Computed values

formula, symmetry, method, E_form [eV atom⁻¹]
La2MoN4, P21/c, r2SCAN, -1.37
hexagonal MgCo₆As₄, P6̄m2, r2SCAN, -0.18
monoclinic C₂H₁₂Fe₂N₂O₁₀P₂, P2₁/c, r²SCAN+U+rVV10, -1.22
hexagonal CeYH₂I₄, P6̄m2, r²SCAN+rVV10, -1.40
cubic Ti₆Rh₇Al₁₆, Fm3̄m, r2SCAN, -0.80
orthorhombic FrCuPuS₃, Cmcm, r²SCAN+rVV10, -1.50
monoclinic FeAsO₂Cl, P2₁/m, r²SCAN+U, -1.28
monoclinic Sc₃Au₂Ga₄, C2/m, r2SCAN, -0.74
orthorhombic CuSbTe₂, Pnma, r²SCAN+rVV10, -0.08
K2Tl2P2S6, C2/m, r²SCAN+rVV10, -0.76
tetragonal Sr₂SnBi₄, I4/mmm, r²SCAN+rVV10, -0.53
trigonal Cs₃RbCa₂F₉, P3̄m1, r2SCAN, -3.21